Calculated properties

Calculations on DyOF (space group R-3m) with OFR2 yield a magnetic moment of 1.7 μ_B/atom.

With PBEsol, we obtain for monoclinic Ag2Co8Nb5Ti (space group P2/m, #10) a magnetic moment of 0.3 μ_B/atom.

Calculations on a (010) film of Ag3MnF7 (about 11 Å thick (on the ordered crystal's own axes), with Cu for the outermost Ag) with PBEsol yield a magnetic moment of 0.3 μ_B/atom.

Calculations on orthorhombic Co2Zr2TiHfSi4 (space group C222, #21) with PBEsol (remark: doubtful: it relaxed to a cell whose proportions differ from the given one's by over 8%) yield a magnetic moment of 0.2 μ_B/atom.

With HSE06, we obtain for a sheet of CrSeBr (space group Pmmn) (2 layers) a magnetic moment of 1.0 μ_B/atom.

With LDA, we obtain for the (11-20) surface of KCrO2 (space group P63/mmc) (7.6 Å film) (remark: not the ground state) a magnetic moment of 0.8 μ_B/atom.

With HSE06+D3(BJ), we obtain for a two-dimensional (2D) nanosheet of rhombohedral RuAg2Br6 (space group R-3, #148) (2-layer slab) a magnetic moment of 0.2 μ_B/atom.

With HSE06, we obtain for the (001) surface of Nb8Fe (space group Fmmm) (6.8 Å film) a magnetic moment of 0.1 μ_B/atom.

Calculations on tetragonal CoRh8 (space group I4/mmm, #139) with PBEsol (remark: not the ground state; doubtful) yield a magnetic moment of 0.1 μ_B/atom.

With PBEsol, we obtain for tetragonal Ni2Pt2Co3Fe3 (space group P4mm, #99) a magnetic moment of 1.5 μ_B/atom.

With PBEsol, we obtain for triclinic In2WMoO8 (space group P-1, #2) a magnetic moment of 0.1 μ_B/atom.

Calculations on a cubic Ga6CrLa2(110) slab (space group Fm-3m, #225) (slab thickness = 9.4 Å) with r2SCAN (remark: not the ground state) yield a magnetic moment of 0.4 μ_B/atom.